DFT results

At the HSE06+D3(BJ) level, a neutral O interstitial in TiMo2NbS8 [Imm2] (24-atom cell, from the pure elements) (remark: doubtful: it includes the strain energy of another functional's geometry) shows a formation energy of -0.57 eV.
According to PBEsol, a neutral Ga vacancy in BaZnGa [P-6m2] (24-atom cell, from the pure elements) has a formation energy of 1.07 eV.
At the HSE06 level, a neutral Hf vacancy (next to 2 C and 3 N) in Hf8C4N3 [C2/m] (30-atom cell, from the pure elements) (remark: doubtful: it includes the strain energy of another functional's geometry) shows a formation energy of 4.62 eV.
At the r2SCAN level, a neutral vacancy on the Co sublattice (VCo) in Co$_{2}$RaF$_{6}$ [P$\bar{3}$1m] (27-atom cell, from the pure elements) (remark: doubtful: it includes the strain energy of another functional's geometry) shows a formation energy of -0.13 eV.
According to HSE06, a neutral native Ti interstitial (Ti$_\text{i}$) in Ni$_{2}$TiHfGe$_{4}$ [P4mm] (32-atom cell, from the pure elements) (remark: doubtful: it includes the strain energy of another functional's geometry) has a formation energy of 1.10 eV.
At the LDA level, neutral antisite Ti on the Mo sublattice (TiMo) (site 2 of 2) in Mo$_{3}$TiTe$_{8}$ [Cm] (24-atom cell, from the pure elements) (remark: doubtful: it includes the strain energy of another functional's geometry) shows a formation energy of -1.31 eV.
At the PET-MAD-S 1.6 (machine-learned potential) level, neutral antisite Y on the Sc sublattice (YSc) in Sc$_{3}$Y$_{5}$As$_{8}$ [R$\bar{3}$m] (32-atom cell, from the pure elements) shows a formation energy of -0.46 eV.
At the AM05 level, neutral antisite Ag on the Sb sublattice (AgSb) in BiAg$_{4}$Sb [F$\bar{4}$3m] (48-atom cell, from the pure elements) (remark: doubtful: it includes the strain energy of another functional's geometry) shows a formation energy of 0.03 eV.
According to PBEsol, a neutral vacancy on the Ti sublattice (VTi) (next to 8 Rh and 6 Ti) in Rh$_{4}$MnTi$_{3}$ [P4/mmm] (32-atom cell, from the pure elements) (remark: not the ground state) has a formation energy of 1.80 eV.
According to r2SCAN, a neutral vacancy on the Sr sublattice (VSr) (next to 3 La, 12 Pt and 1 Sr) in Pt$_{8}$LaSr$_{3}$ [Cm] (36-atom cell, from the pure elements) has a formation energy of 1.43 eV.
At the r2SCAN+rVV10 level, a neutral Fe vacancy (12-fold site) in Fe7GaN2 [Fm-3m] (40-atom cell, from the pure elements) shows a formation energy of 1.23 eV.
At the PBEsol level, a neutral vacancy on the Mo sublattice (v$_\text{Mo}$) in MoV$_{5}$ [P$\bar{3}$m1] (36-atom cell, V-rich) shows a formation energy of 3.08 eV.